Calculated properties

Y_Cu in a-Cu50Ta50, averaged over sites / r²SCAN (remark: not checked against measurements; a learned potential made the glass; only 1 site gave a value; sites were chosen for an easy hop of the host's atom) / jump barrier into an adjacent copper vacancy: 0.39 eV